Task: estimate the PBEsol+D3 result for monoclinic MgZnSeS (No. 9).
Answer: formation energy referenced to the I-42d phases of MgZnSe2 and MgZnS2 0.605 meV/atom